Simulation summary

Au$_{10}$SnBi in C2, +1.6% uniaxial strain along [100] | PBE | maximum first-shell bond length around tin 3.065 Å | average strain perpendicular to the loading direction -0.699 %
Ni3Cu3Sn2 in Pmm2, at 6 GPa | PBE | maximum first-shell bond length around tin 2.714 Å | ΔV/V$_{0}$ -3.895 %
SnWO5 in Pmn21, -4.5% biaxial strain in the (010) plane | r2SCAN | maximum first-shell bond length around tin 1.995 Å | ε$_{zz}$ (z normal to the (010) plane) 2.069 %
CdZnSnO$_{4}$ in Pmma, -0.8% biaxial strain in the (001) plane | PBE | maximum first-shell bond length around tin 2.165 Å | ε$_{zz}$ (z normal to the (001) plane) 0.943 %
Sn$_{2}$S$_{3}$Se in Ima2, +0.5% biaxial strain in the (001) plane | PBE | maximum first-shell bond length around tin 2.726 Å | ε$_{zz}$ (z normal to the (001) plane) -0.243 %
TiSnS$_{4}$ in Imma, at 2 GPa | PBEsol | maximum first-shell bond length around tin 2.584 Å | ΔV/V$_{0}$ -4.193 %
SnPtTe4 in P2/m, -2% biaxial strain in the (010) plane | rev-vdW-DF2 | maximum first-shell bond length around tin 3.006 Å | ε$_{zz}$ (z normal to the (010) plane) 1.341 %
SnGeSi$_{2}$O$_{8}$ in Cmm2, -0.8% biaxial strain in the (100) plane | PBEsol | maximum first-shell bond length around tin 2.011 Å | ε$_{zz}$ (z normal to the (100) plane) 0.319 %
Ag$_{2}$CuSn in Pmn2$_{1}$, at 5 GPa | PBEsol | maximum first-shell bond length around tin 2.930 Å | ΔV/V$_{0}$ -4.037 %
Au$_{3}$Cu$_{3}$Sn$_{2}$ in Amm2, +1.5% uniaxial strain along [100] | PBEsol | maximum first-shell bond length around tin 3.109 Å | average strain perpendicular to the loading direction -0.748 %
Au3In2Sn3 in Pm, -3.6% biaxial strain in the (010) plane | PBE | maximum first-shell bond length around tin 3.584 Å
Sn4Ge9Si3 in Cm, -1% biaxial strain in the (100) plane | PBE | maximum first-shell bond length around tin 2.791 Å | ε$_{zz}$ (z normal to the (100) plane) 0.408 %
Au$_{2}$CuInSn$_{4}$ in Pmn2$_{1}$, at 0.5 GPa | PBEsol | maximum first-shell bond length around tin 3.505 Å | ΔV/V$_{0}$ -0.703 %
Ag2Cu3InSn2 in Pm, -1% uniaxial strain along [010] | PBE | maximum first-shell bond length around tin 3.109 Å | average strain perpendicular to the loading direction 0.366 %
SnGe$_{7}$Se$_{8}$ in Cm, +2% uniaxial strain along [100] | rev-vdW-DF2 | maximum first-shell bond length around tin 2.814 Å | average strain perpendicular to the loading direction -0.552 %
SnGeSb$_{4}$Te$_{8}$ in Cm, -1.5% biaxial strain in the (100) plane | PBE+D3(BJ) | maximum first-shell bond length around tin 3.289 Å | ε$_{zz}$ (z normal to the (100) plane) 1.762 %